DFT results

[EAM (force field)] Ag2Al3 (space group R-3m, No. 166), (10-11)-oriented surface, thickness t = 5.1 Å: surface energy = 1.10 J/m^2
[hybrid DFT (HSE06)] Ba4Sr4Ca5 (space group I4/m, No. 87), (101)-oriented surface, thickness t = 11.0 Å (remark: doubtful: it includes the strain energy of another functional's geometry): surface energy = 0.41 J/m^2
[EAM (force field)] Ag5Al2 (space group R-3m, No. 166), (10-11)-oriented surface, thickness t = 10.0 Å (remark: doubtful: the cells may differ in a second way, such as a distortion that only some of them made, so their differences needn't come from the stated change): surface energy = 1.05 J/m^2
[hybrid DFT (HSE06)] Sr3In4Ge2 (space group C2/m, No. 12), (110)-oriented surface, thickness t = 17.2 Å (remark: doubtful: it includes the strain energy of another functional's geometry): surface energy = 0.65 J/m^2
[DFT-PBEsol] ordered TaW0.5Mo1.5N2 (space group P4mm, No. 99), (110)-oriented surface, thickness t = 4.2 Å: surface energy = 2.16 J/m^2
[SevenNet-l3i5 (machine-learned potential)] Li2YO6I (space group R-3, No. 148), (11-20)-oriented surface, thickness t = 10.3 Å: surface energy = 1.15 J/m^2
[MACE-MPA-0 (machine-learned potential)] Ta2NbO6 (space group P42/mnm, No. 136), (101)-oriented surface, thickness t = 8.6 Å: surface energy = 1.02 J/m^2
[vdW-DF3-opt1] SrMg2Pt (space group R3m, No. 160), (11-20)-oriented surface, thickness t = 13.8 Å (remark: doubtful: it includes the strain energy of another functional's geometry): surface energy = 0.80 J/m^2
[PET-MAD-S 1.6 (machine-learned potential)] TlTaSe3 (space group Pnma, No. 62), (010)-oriented surface, thickness t = 3.6 Å: surface energy = 0.19 J/m^2
[hybrid DFT (HSE06)] ordered GaAs0.5Sb0.5 (space group P21, No. 4), (100)-oriented surface, thickness t = 11.4 Å (remark: doubtful: it includes the strain energy of another functional's geometry): surface energy = 0.20 J/m^2
[DFT (LDA)] SnGe4C (space group Cm, No. 8), (010)-oriented surface, thickness t = 7.6 Å (remark: doubtful: it includes the strain energy of another functional's geometry): surface energy = 0.95 J/m^2
[hybrid DFT (HSE06)] Mg3Ga (space group P-6m2, No. 187), (11-20)-oriented surface, thickness t = 9.5 Å (remark: doubtful: it includes the strain energy of another functional's geometry): surface energy = 0.73 J/m^2
[vdW-DF-C09] VIr5 (space group Cmmm, No. 65), (100)-oriented surface, thickness t = 3.8 Å (remark: doubtful: it includes the strain energy of another functional's geometry): surface energy = 3.95 J/m^2
[DFT-PBEsol] Ta2RuPt (space group I4/mmm, No. 139), (100)-oriented surface, thickness t = 4.0 Å: surface energy = 2.91 J/m^2
[DFT-PBEsol] MgRu2Ge2 (space group I4/mmm, No. 139), (100)-oriented surface, thickness t = 8.4 Å: surface energy = 1.85 J/m^2
[DFT (r2SCAN)] Fe2CoNi2 (space group R-3m, No. 166), (10-11)-oriented surface, thickness t = 8.6 Å: surface energy = 2.38 J/m^2
[DFT-PBEsol] Hf2Ir (space group I4/mmm), (100) surface, 8.1 Å film: surface energy = 2.61 J/m^2
[SCAN+rVV10] ordered Cd0.6Hg0.4Se0.4Te0.6 (space group Cm, No. 8), (010)-oriented surface, thickness t = 9.0 Å (remark: doubtful: it includes the strain energy of another functional's geometry): surface energy = 0.28 J/m^2
[vdW-DF-cx] AuCuIn (space group I4/mmm), (001) surface, 20.4 Å film (remark: doubtful: it includes the strain energy of another functional's geometry): surface energy = 1.04 J/m^2
[DFT (r2SCAN)] HgGeSe (space group P21/m, No. 11), (010)-oriented surface, thickness t = 4.0 Å: surface energy = 0.19 J/m^2
[HSEsol] Fe3PtNi2 (space group P4/mmm, No. 123), (110)-oriented surface, thickness t = 3.6 Å (remark: doubtful: it includes the strain energy of another functional's geometry): surface energy = 2.28 J/m^2
[PET-MAD-S 1.6 (machine-learned potential)] ScZr3In3 (space group P63/m), (0001) surface, 7.3 Å film: surface energy = 1.22 J/m^2
[SevenNet-l3i5 (machine-learned potential)] MgIn2 (space group C2/c, No. 15), (001)-oriented surface, thickness t = 13.7 Å (remark: doubtful): surface energy = 0.37 J/m^2
[DFT (r2SCAN)] MoPt5 (space group P-62m, No. 189), (10-10)-oriented surface, thickness t = 4.1 Å: surface energy = 2.30 J/m^2